Simulation summary

Formula & Space group & System & Functional & Result \\
\hline
CoCl₂ & - & atomically thin sheet, +1.5% uniaxial strain along the shortest lattice vector & HSE03 & theoretical band gap 3.59 eV \\
Ti₂SrCaO₆ & Pmm2, no. 25 & +2.25% [100] uniaxial strain, lateral dimensions fixed & PBE+U & energy relative to the unstrained cell 5.070 meV/atom; uniaxial stress, positive in tension 5.694 GPa \\
ZrHfO₄ & P4̄m2, no. 115 & ε_biax = +2.4% in the (001) plane, all other strains zero & LDA & mean distance to the nearest neighbour 2.080 Å; shortest distance from Hf to its first shell of neighbours 2.077 Å; longest distance from Hf to its first shell of neighbours 2.376 Å \\
Hf₂GeO₆ & P3̄m1, no. 164 & - & HSE06@PBE & theoretical smallest direct gap 3.839 eV \\